Q: What does r²SCAN+rVV10 give for the reaction [C4H9S]* + Ru(tmm)(CO)3 → [C4H9S]Ru(tmm)(CO)2* + CO (Ru(tmm)(CO)3 = tricarbonyl(trimethylenemethane)ruthenium) at a full inhibitor layer of butanethiol (bound by BuSH + OH* → C4H9S* + H2O; 3.1 per nm²), less one molecule per cell, on amorphous Ta2O5 with 4.7 OH/nm² (1.27 nm² supercell) (remark: an unconfirmed saddle; one patch of a glass that a learned potential made; the slab has a lower form)?
A: The reacting Ru···S separation at the transition state is 3.14 Å and the reacting Ru···C separation at the transition state is 2.74 Å.

Task: estimate the r²SCAN+rVV10 result for the reaction [C4H9S]* + Ru(tmm)(CO)3 → [C4H9S]Ru(tmm)(CO)2* + CO (Ru(tmm)(CO)3 = tricarbonyl(trimethylenemethane)ruthenium) at a full inhibitor layer of butanethiol (bound by BuSH → C4H9S* + H*; 5.1 per nm²), less one molecule per cell, on bare C54-phase TiSi2(001) (1.57 nm² supercell) (remark: an unconfirmed saddle; the slab has a lower form).
Answer: reacting Ru···S separation at the transition state 3.25 Å and reacting Ru···C separation at the transition state 2.84 Å

Task: estimate the r²SCAN+rVV10 result for the reaction [C4H9S]* + Ru(tmm)(CO)3 → [C4H9S]Ru(tmm)(CO)2* + CO (Ru(tmm)(CO)3 = tricarbonyl(trimethylenemethane)ruthenium) at a full inhibitor layer of butanethiol (bound by BuSH + OH* → C4H9S* + H2O; 3.8 per nm²), less one molecule per cell, on amorphous RuO2 film on Ru(0001) bearing 3.8 OH/nm² (model of the native oxide on Ru) (1.57 nm² supercell) (remark: an unconfirmed saddle; one patch of a glass that a learned potential made; the reference layer relaxed to a lower form).
Answer: reacting Ru···S separation at the transition state 3.34 Å and reacting Ru···C separation at the transition state 2.93 Å

Task: estimate the r²SCAN+rVV10 result for the reaction [C2H5S]* + Ru(tmm)(CO)3 → [C2H5S]Ru(tmm)(CO)2* + CO (Ru(tmm)(CO)3 = tricarbonyl(trimethylenemethane)ruthenium) at a full inhibitor layer of ethanethiol (bound by EtSH → C2H5S* + ½ H2; 5.0 per nm²), less one molecule per cell, on pristine (100) surface of TiN (1.78 nm² supercell) (remark: an unconfirmed saddle).
Answer: reacting Ru···S separation at the transition state 3.12 Å and reacting Ru···C separation at the transition state 2.72 Å

Task: estimate the r²SCAN+rVV10 result for the reaction [C4H9S]* + Ru(tmm)(CO)3 → [C4H9S]Ru(tmm)(CO)2* + CO (Ru(tmm)(CO)3 = tricarbonyl(trimethylenemethane)ruthenium) at a full inhibitor layer of diethyl sulfide (bound by Et2S → C4H9S* + ½ H2; 2.7 per nm²) on bare Cu(111) surface (1.48 nm² supercell) (remark: an unconfirmed saddle).
Answer: reacting Ru···S separation at the transition state 3.08 Å and reacting Ru···C separation at the transition state 2.61 Å